Simulation summary

1. Ti3TaCoAl5 [P4mm]: PET-OMat-S (machine-learned potential) bulk modulus 125 GPa
2. LaRh6In5 [Cmmm], neutral vacant indium site (VIn) (site 3 of 3), supercell size: 36 atoms: r2SCAN meta-GGA density of states within about 0.4 eV of the Fermi level 0.356 states/eV per atom
3. Ir3InAl2(110) slab [P4/mmm], 4.2 Å thick film: r2SCAN+rVV10 density of states within about 0.2 eV of the Fermi level 0.749 states/eV per atom
4. ordered BaIrSn0.5Si0.5 [P4mm], germanium-for-tin substitution (GeSn), 1/4 substitution: OFR2 density of states within about 0.4 eV of the Fermi level 0.584 states/eV per atom
5. ordered Ca2Au3InAl0.5Ga3.5 [I-42m]: DFT (PBEsol) density of states within about 0.4 eV of the Fermi level 0.397 states/eV per atom, energy of mixing from Ca2Au3InGa4 and Ca2Au3InAl4 in the P-4m2 structure -8.848 meV/atom
6. TiBi2(101) slab [I4/mcm], 11.2 Å thick film: optB86b-vdW density of states within about 0.2 eV of the Fermi level 0.743 states/eV per atom
7. chalcopyrite magnesium germanium diarsenide, selenium-for-germanium substitution (SeGe), 1/8 substitution: revPBE0 theoretical widest gap near the Fermi level 1.327 eV, theoretical gap between filled and empty levels 1.327 eV
8. BaIrPtGa2 [P4/nmm], neutral gallium-on-iridium antisite defect (GaIr), 30-atom supercell, referenced to the pure elements: DFT (PBEsol) formation energy 0.44 eV
9. Zn7Ga3 [P-1], neutral gallium-on-zinc antisite defect (GaZn) (site 3 of 4), Zn-rich case, periodic cell with 30 atoms: PET-OMat-S (machine-learned potential) formation energy -0.04 eV
10. Hf2NbMo3 [R-3m], neutral vacant niobium site (VNb), supercell size: 24 atoms: BLYP density of states within about 0.4 eV of the Fermi level 0.899 states/eV per atom
11. Na2PdH6(111) slab [Fm-3m], 16.7 Å thick film: r2SCAN+rVV10 electron affinity 2.61 eV
12. Hf7NbRh2Zn2 [I4/mmm], distant pair: HSE06 hybrid DFT density of states within about 0.4 eV of the Fermi level 0.488 states/eV per atom
13. SrMg2Ir2, (100) film, ≈11-Å-thick layer, indices in the ordered crystal's lattice basis: DFT (PBEsol) work function 3.83 eV
14. Rb2PdPtO4 [Pm], neutral vacant rubidium site (VRb) (next to 6 O and 3 Pt), supercell size: 32 atoms: AM05 (remark: doubtful: the average over energy may be far from the value at the Fermi level itself, and can even change the other way) density of states within about 0.4 eV of the Fermi level 0.768 states/eV per atom
15. YRh2Zn2(100) slab [P4/mbm], 7.2 Å thick film: PET-MAD-S 1.6 (machine-learned potential) surface energy 1.75 J/m2
16. K2VCl3F [Immm]: HSE06 hybrid DFT (remark: not the ground state) lattice constant a 4.159 Å, lattice constant b 5.001 Å, lattice constant c 16.10 Å
17. Ga5Al2As3Sb4 [Imm2], silicon-for-gallium substitution (SiGa) (next to 3 As and 1 Sb), 1/10 substitution: HSE06 hybrid DFT theoretical widest gap near the Fermi level 0.294 eV, theoretical gap between filled and empty levels 0.000 eV
18. CoC4N2H4Cl2 [Cmmm], sheet, 2 layers: EV93 largest spin moment on one atom 2.565 μB
19. Sc5GeSe5 [P-1], neutral vacant selenium site (VSe) (site 1 of 3), 33-atom supercell, referenced to the pure elements: r2SCAN meta-GGA formation energy 4.40 eV
20. Sc3SeS2 [Immm], (001) surface, 22.2 Å film: DFT (PBEsol) work function 3.11 eV
21. ordered Sc0.625Al0.375N [P4mm], neutral vacant nitrogen site (VN) (site 5 of 6), supercell size: 32 atoms: HSE06 hybrid DFT theoretical gap between filled and empty levels 0.000 eV
22. dicesium plutonium hexachloride (Cs2PuCl6) [P-3m1]: HSE06 hybrid DFT theoretical widest gap near the Fermi level 2.952 eV, theoretical gap between filled and empty levels 2.952 eV, largest spin moment on one atom 3.982 μB
23. GaGeSe [R-3m], sheet, 1-layer slab: DFT-LDA formation energy -0.35 eV/atom
24. Y2Pd6B [Fm-3m], cobalt-for-palladium substitution (CoPd), 1/24 substitution: r2SCAN+rVV10 (remark: doubtful: it includes the strain energy of another functional's geometry) substitution energy 1.23 eV